Simulation summary

We ran r2SCAN+rVV10 on SbSeS5 (space group P1) and found that its compression modulus is 9 GPa.
When La₃Si₂ (lanthanum silicide) (space group P4/mbm) is calculated with r2SCAN, the compression modulus is 58 GPa.
We ran r2SCAN+U+rVV10 on Mn₂TiSi₄O₁₂ (space group P-1) and found that its compression modulus is 80 GPa.
We ran r2SCAN on Sr₈CuNiFe₂Ge₄O₂₄ (space group P4mm) and found that its compression modulus is 165 GPa.
When Ta₆In₃C₄ (tantalum indium carbide) (space group R3m) is calculated with r2SCAN, the compression modulus is 168 GPa.
We ran r2SCAN+rVV10 on BaAgScTe₃ (barium silver scandium telluride) (space group Cmcm) and found that its compression modulus is 43 GPa.
When Hf5MnSb3 (space group P63/mcm) is calculated with r2SCAN, the compression modulus is 124 GPa.
We ran r2SCAN+rVV10 on RbY₅Te₁₄ (rubidium yttrium telluride) (space group C2/c) and found that its compression modulus is 29 GPa.
When Cs₄Ga₃BTe₈ (space group Cc) is calculated with r2SCAN+rVV10, the compression modulus is 22 GPa.
When Cs12LiAg5BiTa5Te20Se4 (space group F222) is calculated with r2SCAN+rVV10, the compression modulus is 15 GPa.
When SiC (β (cubic), F-43m) is measured, the bulk modulus is 224 GPa. We ran r2SCAN on silicon carbide (space group Pbca) and found that its compression modulus is 212 GPa.
When Rb₂LiLaH₆ (rubidium lithium lanthanum hydride) (space group Fm-3m) is calculated with r2SCAN, the compression modulus is 17 GPa.
We ran r2SCAN+rVV10 on Sn(OH)F (space group P2₁2₁2₁) and found that its compression modulus is 15 GPa.
We ran r2SCAN+rVV10 on NaMg2AlTe4 (space group I-42m) and found that its compression modulus is 34 GPa.
We ran r2SCAN on CsAs₂S₃ (space group Pmmn) and found that its compression modulus is 8 GPa.
We ran r2SCAN on Be₃GePN₅ (space group Pna2₁) and found that its compression modulus is 221 GPa.